Relaxed structures from a DFT study of the reaction O-H* + CoCp(CO)2 → O-Co(CO)2* + CpH (first ligand exchange) on α-cristobalite SiO2(101) with 4.9 single silanols per nm²

They can include metastable forms and reference structures, such as a clean host or a free molecule. Learned potentials proposed many of the starting structures, and made any amorphous part.

A slab (C2CoH15O66Si32), relaxed in r2SCAN+rVV10 with the first 40 atoms held:
116
Lattice="12.8567 0 0 -2.0524 12.6918 0 0 0 25" pbc="T T F"
H 7.08 2.814 6
H 3.353 5.987 6
H -0.375 9.16 6
H 8.755 12.333 6
H 1.73 0.184 6.474
H 10.859 3.357 6.474
H 7.132 6.53 6.474
H 3.405 9.703 6.474
O 5.86 1.102 7.332
O 2.133 4.275 7.332
O 11.262 7.448 7.332
O 7.535 10.621 7.332
Si 6.589 2.542 7.355
Si 2.862 5.715 7.355
Si -0.866 8.888 7.355
Si 8.264 12.061 7.355
Si 2.254 0.295 7.843
O 9.267 0.518 7.774
Si 11.383 3.467 7.843
O 5.539 3.691 7.774
Si 7.656 6.64 7.843
O 1.812 6.864 7.774
Si 3.929 9.813 7.843
O 10.941 10.037 7.774
O 0 2.816 7.898
O 9.129 5.989 7.898
O 5.402 9.162 7.898
O 1.675 12.335 7.898
Si 5.232 0.017 8.345
O 2.383 1.84 8.29
Si 1.505 3.19 8.345
O 11.512 5.013 8.29
Si 10.634 6.363 8.345
O 7.785 8.186 8.29
Si 6.907 9.536 8.345
O 4.058 11.358 8.29
O 7.806 2.577 8.414
O 4.078 5.75 8.414
O 0.351 8.923 8.414
O 9.481 12.096 8.414
Si 9.095 1.718 8.847
O 10.407 2.664 8.867
Si 5.379 4.89 8.859
O 6.68 5.848 8.861
Si 1.652 8.069 8.856
O 2.955 9.021 8.864
Si 10.781 11.241 8.855
O -0.773 12.193 8.864
O 5.305 0.663 9.805
O 10.65 6.992 9.83
O 6.929 10.179 9.823
O 1.533 3.779 9.854
O 8.812 1.138 10.326
O 5.193 4.333 10.361
O 1.457 7.552 10.376
O 10.601 10.693 10.37
Si 4.565 0.467 11.211
O 9.21 5.307 11.249
O 5.486 8.487 11.223
O 1.702 11.742 11.185
O -0.008 2.199 11.284
Si 0.889 3.555 11.319
Si 9.985 6.73 11.273
Si 6.25 9.915 11.256
O 3.578 1.705 11.434
O -0.059 4.827 11.637
O 8.967 7.939 11.614
O 5.21 11.104 11.591
Si 9.303 1.312 11.852
Si 5.627 4.517 11.914
Si 1.914 7.78 11.916
Si 11.014 10.915 11.92
O 10.766 0.648 11.989
O 7.115 3.937 12.161
O 3.382 7.179 12.175
O -0.352 10.365 12.22
Si 12.259 1.142 12.349
O 9.461 2.866 12.261
O 5.723 6.086 12.308
O 2.015 9.356 12.303
Si 1.199 10.74 12.346
O -1.775 12.475 12.34
O 5.71 0.431 12.35
Si 8.67 4.272 12.385
O 11.146 6.752 12.399
Si 4.945 7.49 12.391
O 7.408 9.94 12.385
O 1.996 3.459 12.49
Si 8.721 9.07 12.75
Si 4.951 12.236 12.721
O 8.286 0.524 12.836
Si 3.375 2.621 12.78
O 4.579 3.721 12.838
Si -0.36 5.942 12.77
O 9.986 10.077 12.843
O 0.858 7.006 12.862
O 12.307 1.912 13.786
O 8.931 4.943 13.848
O 5.189 8.222 13.83
O 1.482 11.53 13.789
O 3.37 1.669 14.043
H 2.426 11.635 14.022
O 4.529 11.509 14.121
H 9.845 4.92 14.163
O -0.695 5.232 14.196
H 6.091 8.174 14.176
O 8.361 8.363 14.171
H 4.837 10.605 14.264
H -0.227 4.417 14.406
H 8.754 7.504 14.36
H 11.916 1.474 14.546
Co 2.436 0.289 14.822
C -0.472 11.683 15.544
C 1.58 1.396 15.762
O -1.08 10.829 16.011
O 1.011 2.158 16.402

A slab (C2CoH15O66Si32, net moment 2 μB), relaxed in r2SCAN+rVV10 with the first 40 atoms held:
116
Lattice="12.8567 0 0 -2.0524 12.6918 0 0 0 25" pbc="T T F"
H 7.08 2.814 6
H 3.353 5.987 6
H -0.375 9.16 6
H 8.755 12.333 6
H 1.73 0.184 6.474
H 10.859 3.357 6.474
H 7.132 6.53 6.474
H 3.405 9.703 6.474
O 5.86 1.102 7.332
O 2.133 4.275 7.332
O 11.262 7.448 7.332
O 7.535 10.621 7.332
Si 6.589 2.542 7.355
Si 2.862 5.715 7.355
Si -0.866 8.888 7.355
Si 8.264 12.061 7.355
Si 2.254 0.295 7.843
O 9.267 0.518 7.774
Si 11.383 3.467 7.843
O 5.539 3.691 7.774
Si 7.656 6.64 7.843
O 1.812 6.864 7.774
Si 3.929 9.813 7.843
O 10.941 10.037 7.774
O 0 2.816 7.898
O 9.129 5.989 7.898
O 5.402 9.162 7.898
O 1.675 12.335 7.898
Si 5.232 0.017 8.345
O 2.383 1.84 8.29
Si 1.505 3.19 8.345
O 11.512 5.013 8.29
Si 10.634 6.363 8.345
O 7.785 8.186 8.29
Si 6.907 9.536 8.345
O 4.058 11.358 8.29
O 7.806 2.577 8.414
O 4.078 5.75 8.414
O 0.351 8.923 8.414
O 9.481 12.096 8.414
Si 9.098 1.719 8.848
Si 1.652 8.065 8.85
O 10.408 2.666 8.867
Si 5.379 4.892 8.856
O 6.68 5.85 8.861
O 2.952 9.023 8.864
Si 10.782 11.24 8.857
O -0.774 12.195 8.863
O 5.261 0.659 9.816
O 1.523 3.797 9.841
O 10.652 7.001 9.826
O 6.936 10.187 9.819
O 8.833 1.145 10.335
O 1.462 7.492 10.349
O 5.202 4.333 10.358
O 10.622 10.691 10.375
Si 4.549 0.492 11.247
O 5.45 8.533 11.213
Si 6.243 9.943 11.248
O 0.014 2.22 11.314
Si 0.875 3.599 11.304
O 9.211 5.33 11.251
Si 9.982 6.755 11.269
O 1.663 11.783 11.252
O 3.585 1.741 11.518
O -0.111 4.851 11.596
O 8.959 7.964 11.596
O 5.221 11.151 11.567
Si 9.325 1.332 11.862
Si 5.649 4.556 11.902
Si 1.925 7.741 11.881
Si 11.03 10.914 11.928
O 10.79 0.678 12.015
O 7.124 3.952 12.163
O 3.392 7.146 12.162
O 2.032 9.326 12.196
O 9.475 2.889 12.26
O 5.775 6.131 12.256
O -0.346 10.352 12.261
O -1.753 12.477 12.336
O 5.711 0.451 12.373
Si 12.292 1.152 12.374
O 2.005 3.589 12.449
Si 8.679 4.291 12.387
O 11.138 6.79 12.4
Si 4.947 7.506 12.371
O 7.394 9.953 12.386
Si 1.216 10.701 12.364
Si -0.375 5.955 12.749
Si 8.714 9.086 12.74
Si 4.962 12.262 12.717
O 8.296 0.548 12.842
Si 3.359 2.739 12.801
O 4.587 3.81 12.847
O 0.863 6.995 12.844
O 9.978 10.092 12.84
O 12.376 1.89 13.825
O 8.94 4.963 13.85
O 5.188 8.221 13.819
O 1.599 11.327 13.85
H 2.555 11.295 14.049
O 3.23 1.906 14.135
O 4.556 11.495 14.107
H 9.854 4.935 14.163
O -0.705 5.223 14.166
H 6.091 8.162 14.163
O 8.357 8.365 14.156
H -0.253 4.391 14.343
H 8.741 7.498 14.327
H 4.944 10.623 14.259
H 12.114 1.378 14.595
Co 2.902 0.331 15.007
C -0.806 12.408 15.389
O -1.874 12.115 15.685
C 1.684 12.587 16.571
O 2.136 12.353 17.591

A slab (C2CoH15O66Si32), relaxed in r2SCAN+rVV10 with the first 40 atoms held:
116
Lattice="12.8567 0 0 -2.0524 12.6918 0 0 0 25" pbc="T T F"
H 7.08 2.814 6
H 3.353 5.987 6
H -0.375 9.16 6
H 8.755 12.333 6
H 1.73 0.184 6.474
H 10.859 3.357 6.474
H 7.132 6.53 6.474
H 3.405 9.703 6.474
O 5.86 1.102 7.332
O 2.133 4.275 7.332
O 11.262 7.448 7.332
O 7.535 10.621 7.332
Si 6.589 2.542 7.355
Si 2.862 5.715 7.355
Si -0.866 8.888 7.355
Si 8.264 12.061 7.355
Si 2.254 0.294 7.843
O 9.266 0.518 7.774
Si 11.383 3.467 7.843
O 5.539 3.691 7.774
Si 7.656 6.64 7.843
O 1.812 6.864 7.774
Si 3.929 9.813 7.843
O 10.942 10.037 7.774
O 0 2.816 7.898
O 9.129 5.989 7.898
O 5.402 9.162 7.898
O 1.675 12.335 7.898
Si 5.232 0.017 8.345
O 2.383 1.84 8.29
Si 1.505 3.19 8.345
O 11.512 5.013 8.29
Si 10.634 6.363 8.345
O 7.785 8.186 8.29
Si 6.907 9.536 8.345
O 4.058 11.358 8.29
O 7.806 2.577 8.414
O 4.078 5.75 8.414
O 0.351 8.923 8.414
O 9.48 12.096 8.414
Si 9.103 1.717 8.857
O 10.406 2.672 8.865
Si 5.377 4.893 8.857
O 6.68 5.848 8.864
Si 1.651 8.067 8.855
O 2.956 9.019 8.862
Si 10.783 11.238 8.855
O -0.778 12.199 8.861
O 5.261 0.689 9.803
O 1.513 3.818 9.832
O 10.634 6.994 9.83
O 6.933 10.183 9.82
O 8.901 1.14 10.358
O 5.183 4.342 10.364
O 1.458 7.514 10.361
O 10.615 10.661 10.356
Si 4.528 0.443 11.213
O 5.462 8.518 11.229
Si 6.242 9.936 11.247
O 1.692 11.723 11.15
O -0.022 2.222 11.257
Si 0.819 3.608 11.271
O 9.161 5.358 11.272
Si 9.953 6.774 11.271
O 3.525 1.667 11.518
O -0.155 4.857 11.586
O 8.945 7.997 11.594
O 5.202 11.14 11.55
Si 9.341 1.35 11.905
Si 5.614 4.548 11.914
Si 1.904 7.767 11.901
Si 11.07 10.903 11.896
O 10.81 0.755 12.184
O 7.087 3.953 12.188
O 3.372 7.154 12.176
O -0.314 10.334 12.203
O -1.711 12.481 12.235
O 5.702 0.482 12.336
O 9.434 2.915 12.279
O 5.719 6.112 12.31
O 2.031 9.331 12.262
Si 12.358 1.155 12.39
O 1.962 3.589 12.418
Si 8.639 4.315 12.409
O 11.11 6.804 12.401
Si 4.923 7.511 12.39
O 7.389 9.984 12.387
Si 1.247 10.747 12.392
Si 3.298 2.725 12.728
Si -0.407 5.964 12.745
Si 8.722 9.127 12.737
Si 4.933 12.276 12.663
O 8.278 0.534 12.836
O 4.549 3.747 12.833
O 0.842 6.985 12.843
O 9.994 10.119 12.824
O 1.654 11.545 13.716
O 5.179 8.254 13.827
O -0.253 1.814 13.86
O 8.892 4.98 13.873
H 3.303 0.979 14.123
O 3.007 1.904 14.101
H 4.975 10.589 14.14
O 4.518 11.442 14.052
H 0.652 1.751 14.194
H 9.804 4.948 14.194
O -0.749 5.228 14.157
H 6.078 8.17 14.177
O 8.356 8.421 14.159
H -0.326 4.383 14.342
H 8.803 7.6 14.386
Co 2.759 11.082 15.133
C 1.4 10.619 16.028
C 3.759 10.743 16.486
O 0.471 10.298 16.611
O 4.405 10.504 17.402

A slab (C2CoH15O66Si32, net moment 2 μB), relaxed in r2SCAN+rVV10 with the first 40 atoms held:
116
Lattice="12.8567 0 0 -2.0524 12.6918 0 0 0 25" pbc="T T F"
H 7.08 2.814 6
H 3.353 5.987 6
H -0.375 9.16 6
H 8.755 12.333 6
H 1.73 0.184 6.474
H 10.859 3.357 6.474
H 7.132 6.53 6.474
H 3.405 9.703 6.474
O 5.86 1.102 7.332
O 2.133 4.275 7.332
O 11.262 7.448 7.332
O 7.535 10.621 7.332
Si 6.589 2.542 7.355
Si 2.862 5.715 7.355
Si -0.866 8.888 7.355
Si 8.264 12.061 7.355
Si 2.254 0.294 7.843
O 9.266 0.518 7.774
Si 11.383 3.467 7.843
O 5.539 3.691 7.774
Si 7.656 6.64 7.843
O 1.812 6.864 7.774
Si 3.929 9.813 7.843
O 10.942 10.037 7.774
O 0 2.816 7.898
O 9.129 5.989 7.898
O 5.402 9.162 7.898
O 1.675 12.335 7.898
Si 5.232 0.017 8.345
O 2.383 1.84 8.29
Si 1.505 3.19 8.345
O 11.512 5.013 8.29
Si 10.634 6.363 8.345
O 7.785 8.186 8.29
Si 6.907 9.536 8.345
O 4.058 11.358 8.29
O 7.806 2.577 8.414
O 4.078 5.75 8.414
O 0.351 8.923 8.414
O 9.48 12.096 8.414
Si 9.105 1.719 8.852
O 10.407 2.675 8.865
Si 5.377 4.892 8.858
O 6.68 5.847 8.864
Si 1.65 8.068 8.859
O 2.957 9.017 8.862
Si 10.778 11.238 8.853
O -0.776 12.193 8.863
O 5.275 0.656 9.821
O 1.521 3.821 9.83
O 10.645 7 9.826
O 6.936 10.171 9.825
O 10.559 10.666 10.346
O 8.913 1.146 10.352
O 5.181 4.334 10.364
O 1.457 7.533 10.373
Si 4.555 0.392 11.236
O 0.029 2.182 11.246
O 9.166 5.349 11.242
O 5.466 8.501 11.235
O 1.721 11.673 11.176
Si 0.844 3.584 11.272
Si 9.962 6.762 11.263
Si 6.251 9.918 11.254
O 3.55 1.617 11.537
O -0.15 4.813 11.603
O 8.949 7.977 11.593
O 5.226 11.131 11.565
Si 9.371 1.363 11.89
Si 5.622 4.527 11.913
Si 1.898 7.76 11.919
Si 11.044 10.874 11.879
O -0.345 10.26 12.098
O 10.836 0.756 12.163
O 7.102 3.942 12.17
O 3.371 7.15 12.177
O 9.469 2.927 12.269
O 5.714 6.09 12.316
O 2.009 9.313 12.335
O -1.699 12.443 12.251
O 5.71 0.411 12.384
Si 12.388 1.131 12.384
O 1.997 3.568 12.408
Si 8.652 4.314 12.388
O 11.117 6.776 12.394
Si 4.923 7.494 12.395
O 7.393 9.956 12.399
Si 1.183 10.716 12.396
Si 3.32 2.689 12.733
Si -0.405 5.931 12.749
Si 8.722 9.095 12.745
Si 4.993 12.263 12.691
O 8.307 0.564 12.821
O 4.576 3.707 12.838
O 0.846 6.948 12.846
O 9.987 10.096 12.832
O -0.232 1.804 13.849
O 8.9 4.999 13.847
O 5.181 8.226 13.836
O 1.412 11.514 13.76
H 3.191 0.913 14.073
O 3.022 1.87 14.108
O 4.691 11.476 14.118
H 0.671 1.748 14.19
H 9.808 4.957 14.176
O -0.759 5.204 14.164
H 6.08 8.135 14.185
O 8.368 8.37 14.16
H 5.106 10.605 14.198
H -0.354 4.35 14.344
H 8.762 7.508 14.334
Co 2.726 11.316 15.07
C 3.005 9.759 15.978
C 2.958 12.5 16.435
O 3.107 8.8 16.585
O 5.119 0.513 17.323

A slab (C2CoH15O66Si32, net moment 2 μB), relaxed in r2SCAN+rVV10 with the first 40 atoms held:
116
Lattice="12.8567 0 0 -2.0524 12.6918 0 0 0 25" pbc="T T F"
H 7.08 2.814 6
H 3.353 5.987 6
H -0.375 9.16 6
H 8.755 12.333 6
H 1.73 0.184 6.474
H 10.859 3.357 6.474
H 7.132 6.53 6.474
H 3.405 9.703 6.474
O 5.86 1.102 7.332
O 2.133 4.275 7.332
O 11.262 7.448 7.332
O 7.535 10.621 7.332
Si 6.589 2.542 7.355
Si 2.862 5.715 7.355
Si -0.866 8.888 7.355
Si 8.264 12.061 7.355
Si 2.254 0.294 7.843
O 9.266 0.518 7.774
Si 11.383 3.467 7.843
O 5.539 3.691 7.774
Si 7.656 6.64 7.843
O 1.812 6.864 7.774
Si 3.929 9.813 7.843
O 10.942 10.037 7.774
O 0 2.816 7.898
O 9.129 5.989 7.898
O 5.402 9.162 7.898
O 1.675 12.335 7.898
Si 5.232 0.017 8.345
O 2.383 1.84 8.29
Si 1.505 3.19 8.345
O 11.512 5.013 8.29
Si 10.634 6.363 8.345
O 7.785 8.186 8.29
Si 6.907 9.536 8.345
O 4.058 11.358 8.29
O 7.806 2.577 8.414
O 4.078 5.75 8.414
O 0.351 8.923 8.414
O 9.48 12.096 8.414
Si 9.105 1.719 8.852
O 10.407 2.675 8.865
Si 5.377 4.892 8.858
O 6.68 5.846 8.864
Si 1.65 8.068 8.859
O 2.957 9.017 8.862
Si 10.778 11.237 8.853
O -0.776 12.193 8.863
O 5.276 0.656 9.821
O 1.52 3.821 9.83
O 10.645 6.999 9.826
O 6.939 10.17 9.825
O 10.557 10.665 10.346
O 8.912 1.146 10.352
O 5.181 4.336 10.365
O 1.456 7.536 10.374
Si 4.556 0.391 11.236
O 0.028 2.182 11.247
O 9.168 5.347 11.243
O 5.469 8.499 11.233
O 1.722 11.671 11.174
Si 0.844 3.584 11.272
Si 9.962 6.761 11.263
Si 6.252 9.916 11.253
O 3.55 1.616 11.536
O -0.149 4.813 11.605
O 8.949 7.975 11.593
O 5.226 11.128 11.561
Si 9.37 1.361 11.891
Si 5.621 4.527 11.915
Si 1.898 7.763 11.921
Si 11.043 10.873 11.878
O -0.346 10.259 12.094
O 10.835 0.755 12.163
O 7.102 3.943 12.171
O 3.371 7.153 12.177
O -1.7 12.442 12.25
O 9.467 2.925 12.272
O 5.711 6.09 12.322
O 2.008 9.316 12.34
O 5.711 0.409 12.383
Si 12.387 1.13 12.384
O 1.997 3.566 12.408
Si 8.652 4.314 12.389
O 11.117 6.776 12.395
Si 4.923 7.495 12.395
O 7.393 9.954 12.399
Si 1.181 10.718 12.396
Si 3.32 2.686 12.733
Si 8.722 9.094 12.745
Si 4.993 12.258 12.689
O 8.306 0.56 12.822
O 4.576 3.704 12.839
Si -0.405 5.932 12.75
O 0.847 6.949 12.847
O 9.987 10.094 12.831
O 8.9 5 13.847
O 5.18 8.234 13.833
O 1.403 11.522 13.758
O -0.233 1.801 13.85
H 3.184 0.906 14.066
O 3.023 1.865 14.106
O 4.691 11.465 14.112
H 0.67 1.744 14.191
H 9.809 4.958 14.176
O -0.759 5.207 14.165
H 6.078 8.142 14.185
O 8.368 8.368 14.16
H 5.087 10.584 14.18
H 8.758 7.504 14.331
H -0.349 4.356 14.35
Co 2.727 11.341 15.062
C 2.987 9.796 15.997
C 2.984 12.566 16.386
O 3.074 8.845 16.619
O 5.173 0.616 17.239

A slab (C2CoH15O66Si32), relaxed in r2SCAN+rVV10 with the first 40 atoms held:
116
Lattice="12.8567 0 0 -2.0524 12.6918 0 0 0 25" pbc="T T F"
H 7.08 2.814 6
H 3.353 5.987 6
H -0.375 9.16 6
H 8.755 12.333 6
H 1.73 0.184 6.474
H 10.859 3.357 6.474
H 7.132 6.53 6.474
H 3.405 9.703 6.474
O 5.86 1.102 7.332
O 2.133 4.275 7.332
O 11.262 7.448 7.332
O 7.535 10.621 7.332
Si 6.589 2.542 7.355
Si 2.862 5.715 7.355
Si -0.866 8.888 7.355
Si 8.264 12.061 7.355
Si 2.254 0.294 7.843
O 9.266 0.518 7.774
Si 11.383 3.467 7.843
O 5.539 3.691 7.774
Si 7.656 6.64 7.843
O 1.812 6.864 7.774
Si 3.929 9.813 7.843
O 10.942 10.037 7.774
O 0 2.816 7.898
O 9.129 5.989 7.898
O 5.402 9.162 7.898
O 1.675 12.335 7.898
Si 5.232 0.017 8.345
O 2.383 1.84 8.29
Si 1.505 3.19 8.345
O 11.512 5.013 8.29
Si 10.634 6.363 8.345
O 7.785 8.186 8.29
Si 6.907 9.536 8.345
O 4.058 11.358 8.29
O 7.806 2.577 8.414
O 4.078 5.75 8.414
O 0.351 8.923 8.414
O 9.48 12.096 8.414
Si 10.772 11.237 8.843
Si 9.108 1.719 8.853
O 10.408 2.677 8.863
Si 5.379 4.893 8.853
O 6.68 5.849 8.863
Si 1.649 8.065 8.855
O 2.952 9.02 8.864
O -0.774 12.186 8.868
O 5.258 0.626 9.842
O 1.534 3.822 9.83
O 10.669 7.013 9.819
O 6.923 10.181 9.823
O 10.496 10.653 10.32
O 8.949 1.143 10.353
O 5.203 4.321 10.354
O 1.457 7.494 10.355
O 9.238 5.324 11.215
Si 4.636 0.39 11.311
O 0.138 2.115 11.25
Si 0.886 3.552 11.278
Si 10.008 6.746 11.26
O 5.499 8.519 11.259
Si 6.282 9.937 11.279
O 1.788 11.673 11.323
O 3.627 1.61 11.644
O -0.146 4.739 11.638
O 8.977 7.933 11.613
O 5.27 11.141 11.64
Si 11.066 10.803 11.821
Si 9.444 1.356 11.883
Si 5.706 4.537 11.881
Si 1.947 7.681 11.889
O -0.322 10.141 11.879
O 10.912 0.728 12.131
O 7.176 3.919 12.116
O 3.425 7.072 12.096
O 9.57 2.923 12.249
O -1.628 12.36 12.238
O 5.814 6.101 12.26
O 2.047 9.237 12.311
O 5.8 0.411 12.432
Si 12.468 1.06 12.37
O 2.047 3.571 12.407
Si 8.724 4.291 12.361
O 11.175 6.762 12.38
Si 4.961 7.468 12.377
O 7.466 9.949 12.38
Si 1.163 10.59 12.353
O 8.39 0.603 12.839
Si 3.396 2.756 12.762
O 4.66 3.755 12.84
Si -0.373 5.892 12.757
O 0.912 6.87 12.836
Si 8.762 9.064 12.754
O 10.063 10.03 12.83
Si 5.093 12.267 12.799
O 8.941 4.983 13.821
O 1.154 11.222 13.843
O -0.14 1.698 13.851
O 5.112 8.136 13.852
H 0.784 1.771 14.126
O 3.063 2.085 14.215
H 9.841 4.939 14.172
O -0.747 5.212 14.189
H 6.008 8.208 14.204
O 8.417 8.371 14.183
H 4.597 10.72 14.333
O 4.981 11.599 14.265
H -0.3 4.397 14.433
H 8.789 7.501 14.36
H 3.747 1.535 14.606
Co -0.188 11.243 14.96
C -0.796 9.714 15.301
O -1.209 8.664 15.498
C -1.421 11.89 15.97
O 10.614 12.327 16.636

A slab (C2CoH15O66Si32, net moment 2 μB), relaxed in r2SCAN+rVV10 with the first 40 atoms held:
116
Lattice="12.8567 0 0 -2.0524 12.6918 0 0 0 25" pbc="T T F"
H 7.08 2.814 6
H 3.353 5.987 6
H -0.375 9.16 6
H 8.755 12.333 6
H 1.73 0.184 6.474
H 10.859 3.357 6.474
H 7.132 6.53 6.474
H 3.405 9.703 6.474
O 5.86 1.102 7.332
O 2.133 4.275 7.332
O 11.262 7.448 7.332
O 7.535 10.621 7.332
Si 6.589 2.542 7.355
Si 2.862 5.715 7.355
Si -0.866 8.888 7.355
Si 8.264 12.061 7.355
Si 2.254 0.294 7.843
O 9.266 0.518 7.774
Si 11.383 3.467 7.843
O 5.539 3.691 7.774
Si 7.656 6.64 7.843
O 1.812 6.864 7.774
Si 3.929 9.813 7.843
O 10.942 10.037 7.774
O 0 2.816 7.898
O 9.129 5.989 7.898
O 5.402 9.162 7.898
O 1.675 12.335 7.898
Si 5.232 0.017 8.345
O 2.383 1.84 8.29
Si 1.505 3.19 8.345
O 11.512 5.013 8.29
Si 10.634 6.363 8.345
O 7.785 8.186 8.29
Si 6.907 9.536 8.345
O 4.058 11.358 8.29
O 7.806 2.577 8.414
O 4.078 5.75 8.414
O 0.351 8.923 8.414
O 9.48 12.096 8.414
Si 10.774 11.244 8.845
Si 9.108 1.719 8.853
O 10.41 2.676 8.864
Si 5.378 4.892 8.853
O 6.681 5.847 8.864
Si 1.65 8.066 8.859
O 2.955 9.016 8.863
O -0.771 12.185 8.868
O 5.274 0.628 9.838
O 1.525 3.799 9.84
O 10.673 7.007 9.819
O 6.923 10.168 9.827
O 10.482 10.729 10.349
O 8.952 1.142 10.354
O 5.192 4.316 10.351
O 1.448 7.51 10.363
O 9.269 5.25 11.177
Si 10.014 6.685 11.249
O 5.521 8.461 11.248
O 1.842 11.585 11.243
Si 4.647 0.324 11.294
O 0.224 1.998 11.258
Si 0.907 3.477 11.289
Si 6.284 9.89 11.279
O 3.611 1.519 11.645
O 8.952 7.842 11.61
O -0.166 4.623 11.673
O 5.264 11.079 11.654
Si 9.443 1.324 11.887
Si 5.694 4.497 11.881
Si 1.927 7.667 11.906
O -0.322 10.148 11.859
Si 11.055 10.766 11.852
O 10.923 0.708 12.119
O 7.176 3.895 12.087
O 3.413 7.068 12.092
O 9.56 2.883 12.295
Si 8.722 4.26 12.346
O 5.783 6.053 12.297
O 5.805 0.358 12.423
Si 12.468 1.032 12.415
O 2.077 3.526 12.405
O 11.182 6.694 12.367
Si 4.953 7.437 12.379
O 2 9.207 12.386
O 7.477 9.897 12.373
Si 1.168 10.6 12.357
O -1.671 12.281 12.474
Si 8.746 8.977 12.746
O 8.401 0.542 12.829
Si 3.407 2.673 12.76
O 4.674 3.67 12.826
Si -0.374 5.815 12.758
O 0.909 6.791 12.816
O 10.067 9.919 12.814
Si 5.093 12.216 12.803
O 8.924 5.002 13.785
O 5.106 8.128 13.843
O 1.116 11.357 13.763
O -0.181 1.782 13.851
H 0.744 1.899 14.114
O 3.066 1.99 14.203
H 9.816 4.95 14.156
O -0.752 5.163 14.203
H 6 8.193 14.201
O 8.392 8.281 14.17
H 8.686 7.372 14.303
O 4.992 11.562 14.275
H 3.556 1.185 14.41
H -0.399 4.29 14.401
H 4.573 10.7 14.355
Co -0.409 11.587 14.757
C -1.352 10.126 15.339
O 11.01 9.206 15.788
C 1.066 0.095 15.994
O 0.725 0.793 16.828
